Calculated properties

According to PET-MAD-S 1.6 (machine-learned potential), the (010) orthorhombic La1 Rh2 Zn5 surface (Immm) (11.2 Å thick) has a surface energy of 1.11 J/m². At the r²SCAN level, the (110) tetragonal Au3 In1 Sb2 surface (I4/mmm) (5.6 Å thick) shows a surface energy of 0.50 J/m². At the r²SCAN level, the (11-20) rhombohedral K1 S2 Sc1 surface (R-3m) (3.8 Å thick) shows a surface energy of 0.43 J/m². According to HISS, the (100) tetragonal Ag2 Cu3 surface (P4/mmm) (9.7 Å thick) (remark: doubtful: it includes the strain energy of another functional's geometry) has a surface energy of 1.12 J/m². At the r²SCAN level, the (001) orthorhombic B3 Ta1 V1 surface (Cmcm) (4.6 Å thick) shows a surface energy of 3.39 J/m². At the PBEsol level, the (110) surface of TiPdZn2 (F-43m) (8.6 Å film) shows a surface energy of 1.74 J/m². At the HSE06 level, the (100) tetragonal Ag1 Bi1 S1 Te1 surface (P4/nmm) (11.7 Å thick) (remark: doubtful: it includes the strain energy of another functional's geometry) shows a surface energy of 0.18 J/m². According to PBEsol, the (10-11) surface of Ir2PdSn4 (R-3m) (3.6 Å film) has a surface energy of 1.01 J/m². According to optB88-vdW, the (110) surface of YAuAgAl (F-43m) (9.5 Å film) (remark: doubtful: it includes the strain energy of another functional's geometry) has a surface energy of 1.19 J/m². According to r²SCAN, the (11-20) surface of UHg2 (P6/mmm) (7.6 Å film) (remark: doubtful: it includes the strain energy of another functional's geometry) has a surface energy of 0.93 J/m². At the r²SCAN level, the (001) monoclinic As4 Fe1 surface (C2/m) (9.3 Å thick) (remark: doubtful: it includes the strain energy of another functional's geometry) shows a surface energy of 1.34 J/m². At the HSE06 level, the (110) triclinic Fr1 Ga1 S1 Se1 surface (P-1) (10.6 Å thick) shows a surface energy of 0.22 J/m². According to r²SCAN, the (11-20) surface of Y2NiAs2 (P63/mmc) (6.1 Å film) has a surface energy of 1.51 J/m². At the r²SCAN level, the (11-20) C40 vanadium disilicide surface (P6422) (7.6 Å thick) shows a surface energy of 2.31 J/m². According to PET-OMat-S (machine-learned potential), the (110) orthorhombic Au1 Cs1 Te3 U1 surface (Cmcm) (12.5 Å thick) has a surface energy of 0.29 J/m². At the r²SCAN level, the (010) monoclinic Cd1 Cu2 In2 Se5 surface (Cm) (4.1 Å thick) shows a surface energy of 0.35 J/m². According to WC, the (11-20) surface of LiBaP (P63/mmc) (4.5 Å film) (remark: doubtful: it includes the strain energy of another functional's geometry) has a surface energy of 0.62 J/m². At the r²SCAN level, the (10-11) surface of Sc4Pt2Ag (R-3m) (11.8 Å film) (remark: doubtful: it includes the strain energy of another functional's geometry) shows a surface energy of 1.47 J/m². At the HSE06 level, the (001) surface of InGa2AlS6 (C2/c) (12.4 Å film) shows a surface energy of 0.41 J/m². According to PBEsol, the (101) tetragonal As4 Ca1 Co4 La1 surface (P4/mmm) (14.8 Å thick) has a surface energy of 1.20 J/m². According to PBEsol, the (010) monoclinic ordered HgSe0.2Te0.8 surface (Cm) (4.6 Å thick) has a surface energy of 0.13 J/m². According to GAM, the (110) tetragonal Ag5 Mg4 Zr1 surface (P4/mmm) (8.9 Å thick) (remark: doubtful: it includes the strain energy of another functional's geometry) has a surface energy of 1.12 J/m². At the SevenNet-0 (machine-learned potential) level, the (100) surface of MoCoNi2Si5 (Imm2) (3.8 Å film) shows a surface energy of 1.38 J/m². At the PET-MAD-S 1.6 (machine-learned potential) level, the (100) orthorhombic Hf1 S4 Sr2 surface (Pbam) (14.6 Å thick) shows a surface energy of 0.95 J/m². According to r²SCAN, the (010) orthorhombic Al1 Ba1 Pd2 surface (Pmmn) (10.4 Å thick) has a surface energy of 1.05 J/m². At the CHGNet 0.3.0 (machine-learned potential) level, the (11-20) cubic tin monotelluride surface (8.9 Å thick) shows a surface energy of 0.10 J/m². At the LDA level, the (110) tetragonal Ga1 Ni1 Ta1 surface (I4mm) (12.1 Å thick) (remark: doubtful: it includes the strain energy of another functional's geometry) shows a surface energy of 2.21 J/m². According to PET-OMat-S (machine-learned potential), the (001) alpha-gadolinium(III) sulfide surface (22.6 Å thick) has a surface energy of 0.99 J/m². According to PBEsol, the (110) cubic In1 Sn1 Sr2 surface (Fm-3m) (5.6 Å thick) has a surface energy of 0.55 J/m². According to PBEsol, the (11-20) hexagonal Cu2 V1 surface (P6/mmm) (8.3 Å thick) has a surface energy of 2.52 J/m². At the r²SCAN level, the (10-10) trigonal Nb5 Ta4 surface (P-3m1) (16.1 Å thick) shows a surface energy of 2.65 J/m². At the r²SCAN level, the (0001) hexagonal Pt2 Te1 surface (P63/mmc) (13.0 Å thick) shows a surface energy of 1.97 J/m².